{"formula": "CoGaGe (001)", "sg": "P4/nmm", "case": "10.9 Å thick", "xc": "PBEsol", "remark": "doubtful", "spin polarization around the Fermi energy [%]": 31.27}
{"formula": "Ag2AlMnS4", "sg": "I-4", "case": "V(Ag)[0] center (site 1 of 2), 32-atom supercell", "xc": "r2SCAN+rVV10", "spin polarization around the Fermi energy [%]": 90.96, "M_tot per cell [μ_B]": 15, "maximum atom-resolved spin moment [μ_B]": 4.024}
{"formula": "CeCuOTe (100)", "sg": "P4/nmm", "case": "8.1 Å thick", "xc": "PBEsol", "spin polarization around the Fermi energy [%]": 94.43, "maximum atom-resolved spin moment [μ_B]": 0.796}
{"formula": "Al2FeSc (110)", "sg": "P4/mmm", "case": "4.1 Å thick", "xc": "PBEsol", "remark": "doubtful", "spin polarization around the Fermi energy [%]": -46.26}
{"formula": "MoS8TaV2", "sg": "Imm2", "xc": "rev-vdW-DF2", "spin polarization around the Fermi energy [%]": -13.88, "maximum atom-resolved spin moment [μ_B]": 0.773}
{"formula": "MgNi2O4", "sg": "C2/m", "xc": "PBEsol", "spin polarization around the Fermi energy [%]": 78.55, "maximum atom-resolved spin moment [μ_B]": 0.841}
{"formula": "TaFeB4", "sg": "P6/mmm", "case": "(11-20) surface, 4.6 Å film", "xc": "r2SCAN", "spin polarization around the Fermi energy [%]": -2.19, "maximum atom-resolved spin moment [μ_B]": 2.092}
{"formula": "PtU (11-20)", "sg": "R-3m", "case": "4.3 Å thick", "xc": "PBEsol", "spin polarization around the Fermi energy [%]": 43.76}
{"formula": "Fe4MgSn6 (100)", "sg": "I-42m", "case": "9.8 Å thick", "xc": "r2SCAN+rVV10", "remark": "doubtful", "spin polarization around the Fermi energy [%]": -20.53}
{"formula": "C2In2VZr3", "sg": "P3m1", "case": "P(C) center (next to 3 V and 3 Zr), substitution level 1/8", "xc": "HSE06", "spin polarization around the Fermi energy [%]": -0.01, "maximum atom-resolved spin moment [μ_B]": 1.703}
{"formula": "In4RhSc5 (101)", "sg": "P4/mmm", "case": "12.5 Å thick", "xc": "PBEsol", "remark": "doubtful", "spin polarization around the Fermi energy [%]": 4.34}
{"formula": "Ni4Rh", "sg": "I4/m", "xc": "PBEsol", "spin polarization around the Fermi energy [%]": -36.90, "maximum atom-resolved spin moment [μ_B]": 0.737}
{"formula": "Ni5Si (010)", "sg": "Cmmm", "case": "10.2 Å thick", "xc": "r2SCAN", "remark": "doubtful", "spin polarization around the Fermi energy [%]": -48.00}
{"formula": "fcc Cu", "case": "Cr(Cu) center, substitution level 1/27", "xc": "PBEsol", "remark": "doubtful", "spin polarization around the Fermi energy [%]": -0.38}
{"formula": "FeRu3Sc4 (100)", "sg": "I4/mmm", "case": "8.9 Å thick", "xc": "HSE06", "remark": "doubtful", "spin polarization around the Fermi energy [%]": -9.99}
{"formula": "Au3MnPd12", "sg": "P4/mmm", "xc": "PBEsol", "remark": "doubtful", "spin polarization around the Fermi energy [%]": 3.84}